Sr2MgCl6 (strontium magnesium chloride) (P-3, no. 147), (0001) face by r²SCAN+rVV10 => valence band maximum below the vacuum level 7.3 eV
As7Mg16N24Re (Pm, no. 6) by r²SCANh => calculated band gap 1.9 eV
TaOI3 (P21/m) by r²SCAN+rVV10 => density 5.60 g/cm^3, formation energy with respect to competing phases 51 meV/atom, cohesive energy per atom 4.32 eV atom⁻¹
intermetallic CoNi3Pt2 (C2/m, no. 12) by r²SCAN => maximum atomic magnetic moment μ_max 2.09 μB, μ_0M 0.77 T, spin polarization ratio at the Fermi energy (absolute value) 55 %, lowest energy among non-FM spin configurations, referenced to FM 22.9 meV per magnetic atom